N-vacancy defect near the interface between Si<sub>2</sub>N<sub>2</sub>O and Si(001), depth 2.6 Å from interface 2 into amorphous Si<sub>2</sub>N<sub>2</sub>O, site bonded to 3 Si, E<sub>F</sub> at VBM(Si), relative to gas-phase N<sub>2</sub> molecules | HSE (remark: one site in one model; the defect moves or rebonds away from this site; a lower state of another sort isn't counted; not checked against measurements) | E<sub>f</sub> (q = 0): 3.46 eV | E<sub>f</sub> (q = -1): 4.86 eV
substrate-free HfO<sub>2</sub> film 6 cation layers thick, cut parallel to the (001) plane of the tetragonal P42/nmc crystal, indices for (a, b, c) = (3.6, 3.6, 5.2) Å, 1 HF(ads) per 25 Å² on each side | r2SCAN+rVV10 (remark: not checked against measurements; the film left that phase as it relaxed, and what it became depends on the search; sensitive to the arrangement of H) | interlayer spacing between cation layers 1 and 2 (numbered from the surface with the higher vacuum level): 2.657 Å | interlayer spacing between cation layers 2 and 3 (numbered from the surface with the higher vacuum level): 2.656 Å | interlayer spacing between cation layers 3 and 4 (numbered from the surface with the higher vacuum level): 2.655 Å | interlayer spacing between cation layers 4 and 5 (numbered from the surface with the higher vacuum level): 2.655 Å | interlayer spacing between cation layers 5 and 6 (numbered from the surface with the higher vacuum level): 2.645 Å
alpha-V2O5 (space group Pmmn) | RPBE//rev-vdW-DF2 (remark: not checked against measurements; has imaginary modes) | heat of formation at 298 K from solid vanadium and O<sub>2</sub> gas at 1 bar, with harmonic phonons: -2.137 eV atom⁻¹
clean amorphous InGaZnO<sub>4</sub> surface, Ta atom (bonded to 5 Cl, and to O of the surface) of intact adsorbed TaCl5, coverage 0.86 × 10¹⁴ cm⁻² | r2SCAN on r2SCAN+rVV10 geometries (remark: one small patch, and a learned potential made the glass; partly dissociated, with a bond stretched by over 18%; a bond of the surface opens; less sure, as electrons probably drifted into a level that the hole pulls down) | Ta Bader charge (core-hole state, incl. hole charge): 2.33 e | change in adsorbate Bader electron population from the ground state to the core-hole state (overestimates electron transfer): 0.39
Pt (space group Fm-3m), interstitial H, another low site, H next to 3 Pt, 1.71 Å from the nearest ideal Pt site | r²SCAN (remark: run without spin, though r2SCAN would give the crystal moments) | d<sub>min</sub>(H-Pt): 1.78 Å
zirconium thallium carbide MAX phase, r²SCAN geometry | LAK | average Fermi velocity: 6.80 ×10⁵ m/s
polar orthorhombic (Pca21) HfO<sub>2</sub> with Ba on 3.12% of the cation sites and compensating vacancies on 1.56% of the O sites, single-domain (001) epitaxial film at +1% in-plane biaxial strain, single Hf<sub>31</sub>BaO<sub>63</sub> SQS, 1 ∥ long axis, 3 ∥ polarization defined relative to the fluorite phase | GGA-PBEsol (remark: not checked against measurements) | elastic stiffness C<sub>44</sub>: 85 GPa | elastic stiffness C<sub>55</sub>: 77 GPa | elastic stiffness C<sub>66</sub>: 109 GPa
alpha-quartz silicon dioxide, Pt<sub>Si</sub> center, net spin moment: 1 μB for charge +1, 2 μB for charge 0 | DD-r2SCAN + one-dimensional multiphonon theory with HSE06 coupling (remark: the spin is unsure; from an extrapolated curve; depends on where the coupling is taken; such values missed their lab check badly, and real capture can be far faster) | direct non-radiative multiphonon capture cross-section for holes at 300 K, defect initially in charge state 0: 1.1e-19 cm²